DFT results

DFT (PBE) predicts that tetragonal SnPbSi₆ in P4̄2m (remark: without LO-TO splitting) has a highest-frequency Γ mode without LO–TO splitting of 434 cm⁻¹. DFT (PBE) predicts that tetragonal Sc₂PbHfO₆ in P4/mmm (remark: doubtful) has a direction-averaged hole mass m_h (harmonic mean) of 1.139 m_0. DFT (PBE) gives cubic Sn₄C₃Ge in P4̄3m a calculated density of 6.269 g/cc, a mean nearest-neighbor separation of 2.300 Å, a cell parameter a of 5.367 Å and a mean distance d_avg of the 4 nearest atoms from the Sn site of 2.328 Å. MACE-MPA-0 (machine-learned potential) predicts that InSnTe2 in P4/mmm (+1% biaxial strain in the (001) plane) has a V/N of 32.5 Å³/atom. EAM (force field) gives Pd3Au in Pm-3m (on the lattice of Ag3Au) a lowest zone-center optical phonon frequency (negative if imaginary) of 81.80 cm⁻¹. MACE-MPA-0 (machine-learned potential) predicts that trigonal Cu₄Sc₃GaO₈ in P3̄m1 has a Voigt–Reuss–Hill shear modulus of 44.76 GPa, a Young's modulus (Voigt–Reuss–Hill average) of 121.1 GPa, an elastic constant C11 of 200.6 GPa, an elastic constant C12 of 79.40 GPa, an elastic constant C13 of 94.93 GPa and an elastic constant C33 of 336.4 GPa. Experiment gives CuCl (F-43m) a band gap of 3.4 eV (sphalerite, 4.2 K, direct). DFT (PBEsol) gives zinc-blende CuCl in F-43m a computed band gap E_g of 0.54 eV. DFT (PBEsol) gives trigonal Ga₂AlAs₃ in P3m1 a computed band gap E_g of 0.61 eV. MACE-MPA-0 (machine-learned potential) predicts that a two-dimensional crystal of VZrSe₄ (+1.2% biaxial strain in its plane) has an energy relative to the unstrained structure of 2.132 meV per atom and an average in-plane stress (tensile positive) of 0.731 N/m. DFT (PBE) predicts that tetragonal Ca₄ZnO₅ in I4/mmm (+1.5% uniaxial strain along [001]) has a V/N of 13.6 Å³/atom. DFT (PBE) predicts that elemental gallium-I has a first-shell Ga bond distance (max.) of 2.835 Å. DFT (PBE) gives tetragonal LiLaSb₂ in P4/nmm (-1.5% biaxial strain in the (001) plane) a computed band gap E_g of 0.00 eV. DFT (r2SCAN) gives rhombohedral Ge₇Sn₅ in R3 a computed band gap E_g of 0.00 eV. DFT (PBEsol) gives Ga4Al2N3As3 in P3m1 (-3% biaxial strain in the (0001) plane) a density of electronic states g(E) within roughly 0.4 eV on either side of the Fermi level of 0.151 states/eV per atom, an energy relative to the unstrained structure of 16.28 meV per atom and a direction-averaged in-plane stress σ_ip (positive for tension) of -5.170 GPa. DFT (PBE) predicts that monoclinic NaCuH₂S₂ in C2 has a V/N of 21.0 Å³/atom. DFT (PBE) predicts that rhombohedral Zn₂HfSnO₆ in R3 (-0.5% uniaxial strain along [0001]) has a cell parameter a of 5.344 Å, a lattice constant c of 14.30 Å, a calculated density of 7.379 g/cc, a mean nearest-neighbor separation of 2.017 Å, a shortest Zn–X distance (X in the first shell) of 1.993 Å and a first-shell Zn bond distance (max.) of 2.016 Å.